DFT results

## Al2AsSb (R-3m)
PET-OMat-S (machine-learned potential) results
lowest ω_opt(Γ) (< 0 if imaginary): 73.71 1/cm

## MgPdAu6 (Fmmm, No. 69)
PBEsol results
lowest ω_opt(Γ) (< 0 if imaginary): 60.20 1/cm

## Y4InSe3 (I4/mmm)
PET-OMat-S (machine-learned potential) results
lowest ω_opt(Γ) (< 0 if imaginary): 67.47 1/cm

## LaSc2NO2 (P-3m1)
SevenNet-l3i5 (machine-learned potential) results
lowest ω_opt(Γ) (< 0 if imaginary): 85.14 1/cm

## ScTiGe4 (Amm2)
PBEsol results
lowest ω_opt(Γ) (< 0 if imaginary): 99.75 1/cm

## HfZrSn (P4/nmm, No. 129)
MACE-MPA-0 (machine-learned potential) results
lowest ω_opt(Γ) (< 0 if imaginary): 62.19 1/cm

## Hf2PdSi2 (Immm, No. 71)
SevenNet-l3i5 (machine-learned potential) results
lowest ω_opt(Γ) (< 0 if imaginary): 91.16 1/cm

## Sr4Ca3 (I4/mmm, No. 139)
PBEsol results
lowest ω_opt(Γ) (< 0 if imaginary): 48.84 1/cm

## Ti4Fe2As3 (Amm2, No. 38)
PBEsol results
lowest ω_opt(Γ) (< 0 if imaginary): 122.2 1/cm

## Co3Pt2Ni4 (C2/m, No. 12)
EAM (force field) results
lowest ω_opt(Γ) (< 0 if imaginary): 72.99 1/cm

## Pt2NiAg (R-3m, No. 166)
PBEsol results
lowest ω_opt(Γ) (< 0 if imaginary): 55.20 1/cm

## TiNb2Mo3 (P4/mmm)
PET-OMat-S (machine-learned potential) results
lowest ω_opt(Γ) (< 0 if imaginary): 58.47 1/cm

## NbRuNiAl (I-4m2, No. 119)
PET-OMat-S (machine-learned potential) results
lowest ω_opt(Γ) (< 0 if imaginary): 150.9 1/cm

## CrCo2 (Cmcm, No. 63)
MEAM (force field) results
lowest ω_opt(Γ) (< 0 if imaginary): 93.59 1/cm

## Fe13Si2 (C2/m, No. 12)
SevenNet-l3i5 (machine-learned potential) results
lowest ω_opt(Γ) (< 0 if imaginary): 98.18 1/cm

## ScHfRhCo (F-43m, No. 216)
PBEsol results
lowest ω_opt(Γ) (< 0 if imaginary): 146.1 1/cm

## AgMnSe2 (P-3m1, No. 164)
PBEsol results
lowest ω_opt(Γ) (< 0 if imaginary): 70.15 1/cm

## Mn2Ge (P-62m, No. 189)
PBEsol results
lowest ω_opt(Γ) (< 0 if imaginary): 121.4 1/cm

## FeIr2Pt (I-4m2, No. 119)
PET-OMat-S (machine-learned potential) results
lowest ω_opt(Γ) (< 0 if imaginary): 127.0 1/cm

## barium indate (Ba2In2O5) (C2/m, No. 12)
PBEsol results
lowest ω_opt(Γ) (< 0 if imaginary): 83.89 1/cm

## Co2NiAl3 (P3m1, No. 156)
EAM (force field) results
lowest ω_opt(Γ) (< 0 if imaginary): 101.3 1/cm

## Ti4VGe3 (I4/mcm)
PET-OMAD-S (machine-learned potential) results
lowest ω_opt(Γ) (< 0 if imaginary): 104.7 1/cm

## BaVF6 (R-3m, No. 166)
MACE-MPA-0+D3(BJ) (machine-learned potential) results
lowest ω_opt(Γ) (< 0 if imaginary): 24.42 1/cm

## Ag3Cu (R-3m)
PBEsol results
lowest ω_opt(Γ) (< 0 if imaginary): 30.99 1/cm